We ran GGA-PBEsol on perovskite CaTiO3 with 1 In substituting for Ti and 1 H interstitial per 8 formula units (lowest arrangement found, stress-free, space group P1, pseudocubic axes a ≤ b ≤ c, single domain at 0 K and fixed strain) (remark: the same calculation in r2SCAN+rVV10 missed its lab check; the cell is polar, so this may be a frozen ferroelectric's response; r2SCAN+rVV10 overestimates undoped CaTiO3's permittivity) and found that its min. principal dielectric constant (static) is 44.6, its middle principal value of the diagonalised static permittivity tensor is 68.3 and its maximum principal static relative permittivity is 178.